Calculated properties

As measured, bulk TiO2 (rutile, P42/mnm) has a band gap of 3.0 eV (direct). Calculations on the (110) face of rutile titania (13.1 Å slab) with GGA-PBE yield a calculated energy gap of 2.10 eV.

Calculations on BaSrAlGa7 (space group Cm) with MACE-MPA-0 (machine-learned potential) yield an atomic volume of 22.5 Å3/atom.

Calculations on Pb substituting for Sn (site 3 of 4) in Au3Cu5Sn8 (space group P2/m) (1 in 16) with r2SCAN meta-GGA yield a density of states within about 0.4 eV of the Fermi energy of 0.333 states/eV per atom.

In the lab, SnO (P4/nmm) shows an electron affinity of 3.8 eV (printed film about 4 nm thick, UPS). With rev-vdW-DF2, we obtain for a sheet of SnO (space group Pmn21) (1 layer) a CBM depth below vacuum of 3.03 eV.

With revPBE+D3(BJ), we obtain for a freestanding sheet of Al₂BN₃ (remark: doubtful: the cell and its end members may not have kept one structure) a mixing enthalpy ΔH_mix with respect to BN and AlN in the same 2D structure of 102.9 meV per atom.

Calculations on the (001) face of AgSr₂O₄ (space group I4/mmm) (6.2 Å slab) with AM05 (remark: doubtful: the reference from which the result counts may be unsound) yield a surface energy σ of 0.70 J/m^2.

With DFT-LDA, we obtain for a neutral Sn vacancy in SnSiO4 (space group Cmmm) (under +1.5% of biaxial strain in the (001) plane ({001} on the underlying tetragonal axes), 24-atom cell) a calculated largest spacing between adjacent energy levels near the Fermi level of 1.751 eV and a calculated energy gap between occupied and unoccupied states of 0.000 eV.

With r2SCAN meta-GGA, we obtain for the (001) surface of GaTa4Se8 (space group F-43m) (5.2 Å film) a work function Φ of 4.76 eV.

With GGA-PBE, we obtain for Zr₃CN₂ (space group Immm) a density of states within about 0.2 eV of the Fermi energy of 0.293 states/eV per atom.

Calculations on CoCu3 (space group Pm-3m) with GGA-PBE yield a formation energy per atom of 0.18 eV/atom.

Calculations on the (112̄0) face of TiZrN₂ (space group R3̄m) (6.3 Å slab) with PET-OMAD-S (machine-learned potential) yield a surface energy σ of 2.87 J/m^2.

With GGA-PBEsol, we obtain for the (100) face of MoTa (space group Cmmm) (8.0 Å slab) a mean distance to the closest neighbouring atom of 2.654 Å, a film thickness (nucleus to nucleus) of 6.241 Å and a minimum nearest-neighbour distance of 2.597 Å.

With GGA-PBEsol, we obtain for the (010) face of WNb (space group Cmme) (6.8 Å slab) a density of states within about 0.2 eV of the Fermi energy of 1.002 states/eV per atom.

Calculations on the (001) face of marcasite iron ditelluride (space group Pnnm) (7.7 Å slab) with r2SCAN meta-GGA (remark: doubtful: it includes the strain energy of another functional's geometry) yield a surface energy σ of 1.06 J/m^2.

With GGA-PBE, we obtain for the (110) face of L10 AuPd (12.0 Å slab) a work function Φ of 5.31 eV.

Calculations on a V_W⁰ center in tungsten mononitride (space group P6₃mc) (36-atom supercell) with GGA-PBE yield a density of states within about 0.4 eV of the Fermi energy of 0.592 states/eV per atom.